First-principles data

Ba3FeTa2O9 (space group P-3m1, trigonal) ((0001) in-plane biaxial strain of -3%) was studied in r²SCAN (remark: doubtful: the run may have ended in a false, metastable or unconverged electronic or spin state), where its calculated Eg equals 0.0 eV.
VCr7 (space group I4/mmm, tetragonal) (under 6 GPa pressure) was studied in MN15-L, where its DOS within ~0.2 eV of EF equals 0.529 states/eV per atom.